DFT results

Crystal & Symmetry & System & Method & DOS within ~0.2 eV of E$_{F}$ [states/eV per atom] \\
\hline
Ti$_{2}$W$_{5}$ & No. 69 & uniaxial strain ε = +2% along [100] & GGA-PBE & 0.850 \\